Task: estimate the TM result for Ni2PtRu3 [Pmma] (fixed Fe3PtNi2 cell).
Answer: calculated E_gap 0.00 eV

Task: estimate the PBEsol+SOC result for NiCo2Nb3Si3 [P3m1].
Answer: calculated E_gap 0.00 eV

Experimentally, unstrained BaCu2SiSe4 (trigonal) has a band gap of 2.62 eV (single crystal).
Q: What does DFT (PBEsol) give for BaCu2SiSe4 [I222] (+1.6% uniaxial strain along [100])?
A: The calculated E_gap is 0.38 eV.

Task: estimate the SCAN result for CTe2 (carbon ditelluride) [P42/mnm] (at 2 GPa).
Answer: calculated E_gap 0.45 eV

Task: estimate the TASK result for Ga2ZnMg3P2N8 [P1].
Answer: calculated E_gap 3.83 eV

Q: What does HSEsol give for Ru2TaMg [Fm-3m]?
A: The calculated E_gap is 0.00 eV.

Q: What does DFT (r2SCAN) give for Mo2Sr3Se7 [I4/mmm]?
A: The calculated E_gap is 0.00 eV.

Q: What does r2SCAN+D3(BJ)+SOC give for W3ReS7Te [P3m1]?
A: The calculated E_gap is 0.00 eV.

Task: estimate the hybrid DFT (HSE06) result for Zn8S5Se2Te [P3m1] (-1.5% biaxial strain parallel to (0001)).
Answer: calculated E_gap 1.07 eV

Q: What does DFT-LDA give for Pb2Hf2ZrO8 [C2/m] (at 20 GPa)?
A: The calculated E_gap is 2.89 eV.

Task: estimate the PBEsol+D3(BJ) result for ZnGa2SeTe3 [P1] (P1 order with 42% unlike pairs).
Answer: calculated E_gap 0.80 eV

In experiments on unstrained SnS (orthorhombic, Pnma), the band gap is 1.08 eV (single crystal, 300 K, indirect, optical absorption).
Q: What does r2SCAN+rVV10 give for SnS (stannous sulfide) [P21/m] (+2% biaxial strain parallel to (001))?
A: The calculated E_gap is 0.77 eV.